HSE06 run on LuY3O6 in C2, No. 5 finished: calculated minimum direct band gap = 5.62 eV, calculated SOC-corrected band gap = 5.57 eV, calculated lowest direct energy gap with spin–orbit effects = 5.60 eV
r2SCAN+rVV10 run on BaZrAs2 in R3m finished: cell volume per atom = 26.8 A^3/atom
r2SCAN run on ZrTaCo in Fddd, No. 70 finished: width of the hyperbolic region = 0.00 eV, average interband contribution to Im(ε) in the 800–2500 nm range = 66
HSE06 run on LiY2MoO6 in P2_1/c, No. 14 finished: magnitude of the largest Mo magnetic moment within atomic spheres = 0.50 μ_B